Computed values

| Compound | Symmetry | System | Method | net magnetization [μB/atom] |
|---|---|---|---|---|
| Mg₂MnSe₃ | C2/m, #12 | +2% biaxial strain in the (100) plane | DFT-r2SCAN | 0.00 |
| VPt₂Se₆ | C2/m, #12 | - | DFT (LDA) | 0.15 |
| Fe₂SnSi | P6̄m2, #187 | - | DFT-r2SCAN | 0.94 |
| CoAl | R-3m | - | DFT-r2SCAN | 0.54 |
| CoAl₂ | P3̄m1, #164 | spins ferromagnetic | DFT-PBE | 0.17 |
| MnFe₅Co | Cm, #8 | +1.5% biaxial strain in the (100) plane, other dimensions held | DFT-PBE | 2.19 |
| MgCd₃MnO₆ | R3̄c, #167 | - | DFT-r2SCAN | 0.00 |
| IrCo | R3̄m, #166 | +1% biaxial strain in the (0001) plane, other dimensions held | DFT-PBEsol | 0.00 |
| Li5Ni2Mn5O12 | C2 | - | PBE+U | 1.00 |
| NiCrO₃ | R3, #146 | - | PBE+U | 0.17 |
| V₆Ni₁₆GeSi₆ | Fm3̄m, #225 | - | DFT-PBE | 0.27 |
| Li₂Cr₃TeO₈ | P6₃mc, #186 | - | PBE+U | 0.58 |
| iron monoantimonide (FeSb) | P6₃/mmc, #194 | spins alternating (0001) planes | DFT-PBE | 0.00 |
| HfMo₃O₈ | Immm, #71 | - | DFT-PBE | 0.50 |
| Fe₅CoPtCu | P4/mmm, #123 | - | DFT-r2SCAN | 2.04 |
| Fe₆PtNi | P4/mmm, #123 | -0.75% biaxial strain in the (110) plane | DFT-PBEsol | 2.12 |